When the reaction Si-O + H2O → Si-OH + H-O of one molecule with one Si-O bond in Zn$_2$SiO$_4$ (amorphous) (at one 1.59 Å bond picked for a low product, with the attacked Si bonded to 4 O, and the leaving O to 1 Si and 1 Zn at an angle of 145° to the bond) is calculated with r2SCAN+rVV10 (remark: this method missed its lab check on reaction energies; a learned potential made the glass; other bonds change too; the search is unsure in glasses with a metal; the molecule splits at another bond first), the ΔG$_{rxn}$ (25 °C, each gas at 1 bar) is -1.51 eV, the ΔG$_{rxn}$ (400 °C, each gas at 1 bar) is -0.85 eV and the ΔG$_{rxn}$ (900 °C, each gas at 1 bar) is -0.01 eV.
When the reaction Si-CH3 + NH3 → Si-NH2 + CH4 of one molecule with one Si-CH3 bond in porous organosilica glass (SiCOH) with Me/Si = 2/3 (simulation cell: Si$_{27}$C$_{18}$O$_{45}$H$_{54}$) (at one 1.84 Å bond picked as typical, with the attacked Si bonded to 3 O and 1 C, and the leaving C to 3 H and 1 Si at angles of 109°, 111° and 112° to the bond) is calculated with r2SCAN+rVV10 (remark: this method missed its lab check on reaction energies; the glass is a bond-switching model), the Δ$_r$G at 25 °C and gas partial pressures of 1 bar each, with the by-product released as a gas is -0.66 eV, the Δ$_r$G at 400 °C and gas partial pressures of 1 bar each, with the by-product released as a gas is -0.64 eV and the Δ$_r$G at 900 °C and gas partial pressures of 1 bar each, with the by-product released as a gas is -0.60 eV.
We ran r2SCAN+rVV10 on the reaction Si-O + HF → Si-F + H-O of one molecule with one Si-O bond in Si$_{32}$C$_{16}$O$_{48}$H$_{32}$ supercell representing OSG (SiCOH) with one CH$_2$ bridge per three oxygen bridges (at one 1.62 Å bond picked for a low product, with the attacked Si bonded to 4 O, and the leaving O to 2 Si at an angle of 162° to the bond) (remark: this method missed its lab check on reaction energies; the glass is a bond-switching model) and found that its ΔG$_{rxn}$ (25 °C, each gas at 1 bar) is -0.13 eV, its ΔG$_{rxn}$ (400 °C, each gas at 1 bar) is 0.44 eV and its ΔG$_{rxn}$ (900 °C, each gas at 1 bar) is 1.17 eV.
When the reaction Si-N + NH3 → Si-NH2 + H-N of one molecule with one Si-N bond in hydrogenated amorphous silicon nitride (SiN:H) with 20% H (modelled as Si44N62H26) (at one 1.79 Å bond picked for a low transition state and for a low product, with the attacked Si bonded to 1 H and 3 N, and the leaving N to 1 H and 2 Si at angles of 109° and 136° to the bond) is calculated with r2SCAN+rVV10 (remark: this method missed its lab check on reaction energies; the glass is a bond-switching model; includes a lasting rearrangement of the glass), the ΔG$_{rxn}$ (25 °C, each gas at 1 bar) is -0.47 eV, the ΔG$_{rxn}$ (400 °C, each gas at 1 bar) is 0.12 eV and the ΔG$_{rxn}$ (900 °C, each gas at 1 bar) is 0.87 eV.
When the reaction Si-OH + H2O → Si-OH + H2O of one molecule with one Si-OH bond in non-crystalline SiO$_2$ with 1 mol of OH per 6 mol of Si (simulation cell Si$_{36}$O$_{75}$H$_6$) (at one 1.61 Å bond picked for a low transition state, with the attacked Si bonded to 4 O, and the leaving O to 1 H and 1 Si at an angle of 120° to the bond) is calculated with r2SCAN+rVV10 (remark: this method missed its lab check on reaction energies; the glass is a bond-switching model; an exchange, so it measures only a rearrangement of the glass), the Δ$_r$G at 25 °C and gas partial pressures of 1 bar each, with the by-product released as a gas is 0.00 eV, the Δ$_r$G at 400 °C and gas partial pressures of 1 bar each, with the by-product released as a gas is 0.00 eV and the Δ$_r$G at 900 °C and gas partial pressures of 1 bar each, with the by-product released as a gas is -0.01 eV.
We ran r2SCAN+rVV10 on the reaction Ga-O + HF → Ga-F + H-O of one molecule with one Ga-O bond in InGaZnO$_4$ (amorphous) (at one 1.84 Å bond picked for a low transition state, with the attacked Ga bonded to 4 O, and the leaving O to 3 Ga at angles of 114° and 152° to the bond) (remark: this method missed its lab check on reaction energies; a learned potential made the glass; other bonds change too; the search is unsure in glasses with a metal; the molecule falls apart with no barrier; the attacked bond doesn't fully break) and found that its ΔG$_{rxn}$ (25 °C, each gas at 1 bar) is -0.35 eV, its ΔG$_{rxn}$ (400 °C, each gas at 1 bar) is 0.22 eV and its ΔG$_{rxn}$ (900 °C, each gas at 1 bar) is 0.94 eV.
We ran r2SCAN+rVV10 on the reaction Si-N + NH3 → Si-NH2 + H-N of one molecule with one Si-N bond in amorphous Si2N2O (at one 1.76 Å bond picked for a low transition state, with the attacked Si bonded to 2 O and 2 N, and the leaving N to 3 Si at angles of 116° and 130° to the bond) (remark: this method missed its lab check on reaction energies; a learned potential made the glass) and found that its ΔG$_{rxn}$ (25 °C, each gas at 1 bar) is -0.17 eV, its ΔG$_{rxn}$ (400 °C, each gas at 1 bar) is 0.46 eV and its ΔG$_{rxn}$ (900 °C, each gas at 1 bar) is 1.25 eV.
When the reaction Zr-O + H2O → Zr-OH + H-O of one molecule with one Zr-O bond in ZrSiO$_4$ (amorphous) (at one 2.23 Å bond picked as typical, with the attacked Zr bonded to 7 O, and the leaving O to 4 Zr at angles of 97°, 109° and 140° to the bond) is calculated with r2SCAN+rVV10 (remark: this method missed its lab check on reaction energies; a learned potential made the glass; other bonds change too; the search is unsure in glasses with a metal; the attacked bond doesn't fully break), the ΔG$_{rxn}$ (25 °C, each gas at 1 bar) is 1.33 eV, the ΔG$_{rxn}$ (400 °C, each gas at 1 bar) is 2.00 eV and the ΔG$_{rxn}$ (900 °C, each gas at 1 bar) is 2.88 eV.
We ran r2SCAN+rVV10 on the reaction Si-N + NH3 → Si-NH2 + H-N of one molecule with one Si-N bond in amorphous SiBCN with 8 at.% H (Si$_{28}$B$_{24}$N$_{54}$C$_8$H$_{10}$ model) (at one 1.67 Å bond picked as typical, with the attacked Si bonded to 3 N and 1 C, and the leaving N to 3 Si at angles of 124° and 140° to the bond) (remark: this method missed its lab check on reaction energies; the glass is a bond-switching model; other bonds change too; this glass's gap and easiest reactions may be those of defects; the attacked bond doesn't fully break) and found that its ΔG$_{rxn}$ (25 °C, each gas at 1 bar) is 3.33 eV, its ΔG$_{rxn}$ (400 °C, each gas at 1 bar) is 4.02 eV and its ΔG$_{rxn}$ (900 °C, each gas at 1 bar) is 4.90 eV.
When the reaction Si-H + NH3 → Si-NH2 + H2 of one molecule with one Si-H bond in amorphous SiC:H dielectric whose H atomic fraction is 42% (represented by Si$_{40}$C$_{44}$H$_{60}$) (at one 1.49 Å bond picked as typical, with the attacked Si bonded to 2 H and 2 C, and the leaving H to 1 Si) is calculated with r2SCAN+rVV10 (remark: this method missed its lab check on reaction energies; the glass is a bond-switching model), the Δ$_r$G at 25 °C and gas partial pressures of 1 bar each, with the by-product released as a gas is -0.06 eV, the Δ$_r$G at 400 °C and gas partial pressures of 1 bar each, with the by-product released as a gas is 0.06 eV and the Δ$_r$G at 900 °C and gas partial pressures of 1 bar each, with the by-product released as a gas is 0.16 eV.
We ran r2SCAN+rVV10 on the reaction Mg-O + H2O → Mg-OH + H-O of one molecule with one Mg-O bond in CaMgSi$_2$O$_6$ (amorphous) (at one 2.01 Å bond picked as typical, with the attacked Mg bonded to 6 O, and the leaving O to 1 Si, 2 Mg and 1 Ca at angles of 100°, 110° and 126° to the bond) (remark: this method missed its lab check on reaction energies; a learned potential made the glass; other bonds change too; the search is unsure in glasses with a metal; the attacked bond doesn't fully break) and found that its ΔG$_{rxn}$ (25 °C, each gas at 1 bar) is 1.30 eV, its ΔG$_{rxn}$ (400 °C, each gas at 1 bar) is 1.97 eV and its ΔG$_{rxn}$ (900 °C, each gas at 1 bar) is 2.85 eV.
When the reaction Si-O + H2O → Si-OH + H-O of one molecule with one Si-O bond in Si$_4$O$_5$N$_2$ (amorphous) (at one 1.61 Å bond picked as typical, with the attacked Si bonded to 3 O and 1 N, and the leaving O to 2 Si at an angle of 149° to the bond) is calculated with r2SCAN+rVV10 (remark: this method missed its lab check on reaction energies; a learned potential made the glass; other bonds change too), the ΔG$_{rxn}$ (25 °C, each gas at 1 bar) is 1.69 eV, the ΔG$_{rxn}$ (400 °C, each gas at 1 bar) is 2.34 eV and the ΔG$_{rxn}$ (900 °C, each gas at 1 bar) is 3.17 eV.
We ran r2SCAN+rVV10 on the reaction Si-CH3 + HF → Si-F + CH4 of one molecule with one Si-CH3 bond in a-SiCN:H with 39 at.% H (modeled as Si$_{36}$N$_{22}$C$_{28}$H$_{54}$) (at one 1.85 Å bond picked for a low product, with the attacked Si bonded to 2 N and 2 C, and the leaving C to 3 H and 1 Si at angles of 108°, 110° and 114° to the bond) (remark: this method missed its lab check on reaction energies; the glass is a bond-switching model) and found that its Δ$_r$G at 25 °C and gas partial pressures of 1 bar each, with the by-product released as a gas is -2.23 eV, its Δ$_r$G at 400 °C and gas partial pressures of 1 bar each, with the by-product released as a gas is -2.24 eV and its Δ$_r$G at 900 °C and gas partial pressures of 1 bar each, with the by-product released as a gas is -2.23 eV.
We ran r2SCAN+rVV10 on the reaction Si-O + HCl → Si-Cl + H-O of one molecule with one Si-O bond in amorphous Si$_{42}$C$_{10}$O$_{64}$ cell representing H-free SiOC with 9 at.% C (at one 1.63 Å bond picked as typical, with the attacked Si bonded to 4 O, and the leaving O to 2 Si at an angle of 134° to the bond) (remark: this method missed its lab check on reaction energies; the glass is a bond-switching model; the attacked bond doesn't fully break) and found that its ΔG$_{rxn}$ (25 °C, each gas at 1 bar) is 1.61 eV, its ΔG$_{rxn}$ (400 °C, each gas at 1 bar) is 2.20 eV and its ΔG$_{rxn}$ (900 °C, each gas at 1 bar) is 2.95 eV.
We ran r2SCAN+rVV10 on the reaction Al-O + NH3 → Al-NH2 + H-O of one molecule with one Al-O bond in HfAl$_2$O$_5$ (amorphous) (at one 1.83 Å bond picked for a low transition state and for a low product, with the attacked Al bonded to 4 O, and the leaving O to 2 Al and 1 Hf at angles of 109° and 132° to the bond) (remark: this method missed its lab check on reaction energies; a learned potential made the glass; other bonds change too; the search is unsure in glasses with a metal) and found that its ΔG$_{rxn}$ (25 °C, each gas at 1 bar) is 0.50 eV, its ΔG$_{rxn}$ (400 °C, each gas at 1 bar) is 1.19 eV and its ΔG$_{rxn}$ (900 °C, each gas at 1 bar) is 2.08 eV.
When the reaction Zr-O + NH3 → Zr-NH2 + H-O of one molecule with one Zr-O bond in ZrO$_2$ (amorphous) (at one 2.18 Å bond picked for a low product, with the attacked Zr bonded to 6 O, and the leaving O to 4 Zr at angles of 100°, 103° and 106° to the bond) is calculated with r2SCAN+rVV10 (remark: this method missed its lab check on reaction energies; a learned potential made the glass; other bonds change too; the search is unsure in glasses with a metal; the attacked bond doesn't fully break), the ΔG$_{rxn}$ (25 °C, each gas at 1 bar) is 0.35 eV, the ΔG$_{rxn}$ (400 °C, each gas at 1 bar) is 0.99 eV and the ΔG$_{rxn}$ (900 °C, each gas at 1 bar) is 1.81 eV.